DFT results

When HoMn$_{4}$Al$_{8}$ (I4/mmm, no. 139) is calculated with r2SCAN, the maximum atomic-sphere spin moment excluding 4f moments is 2.72 μB and the min E(other magnetic orders) − min E(altermagnetic orders) is -69 meV per magnetic atom.